Simulation summary

Task: estimate the optB88-vdW result for cubic La3Mg (space group Pm-3m, #221).
Answer: density of electronic states g(E) within roughly 0.2 eV on either side of the Fermi level 1.257 states/eV per atom

Q: What does DFT (PBE) give for the (010) surface of Mo2AsP (space group Pmc21) (19.2 Å film)?
A: The density of electronic states g(E) within roughly 0.2 eV on either side of the Fermi level is 0.641 states/eV per atom.